Simulation summary

Calculations on Co diffusion via vacancies in RuAl (space group Pm-3m) (Ru sublattice, paired with V_Ru, rich limits at the elemental references or the onset of spontaneous vacancy formation, other compounds not considered) with PBEsol on r²SCAN geometries (remark: the same calculation in r2SCAN missed its lab check; an upper bound; diffusion in real samples may be far faster) yield a Ru-rich activation energy for diffusion via equilibrium vacancies of 4.11 eV and an Al-rich activation energy for diffusion via equilibrium vacancies of 2.86 eV. Calculations on a single gas-phase pair of neutral Cu and Rh atoms (stationary Rh atom bombarded by Cu at the stated lab energy, classical treatment, repulsive wall only, lowest state found) with scalar-relativistic r²SCAN (remark: not checked against measurements) yield a −(1/N)(dE/dx)_n at E = 162 eV of 302 eV Å², a −(1/N)(dE/dx)_n at E = 485 eV of 578 eV Å², a −(1/N)(dE/dx)_n at E = 1618 eV of 1070 eV Å² and a −(1/N)(dE/dx)_n at E = 4853 eV of 1770 eV Å².